DFT results

formula	functional	shortest interatomic distance across the interface [Å]	interface dipole [eV]
Pnma Ni2Si(100) on P42/mmc PtS(101)	r²SCAN+rVV10	2.19	-0.43